Calculated properties

At the r²SCAN level, CaZnSi2N4 in I-4 shows an enthalpy of formation of -1.15 eV/atom.
According to r²SCAN, Lu$_2$SiS in R$\bar{3}$m has an enthalpy of formation of -1.49 eV/atom.